KCuPO4 (potassium copper phosphate) (space group Cmce, #64) by r2SCAN+U -> ΔE_f -2.10 eV per atom
SrIn2As2O7 (space group R32, #155) by DFT-r2SCAN -> electron effective mass m* 1.20 m0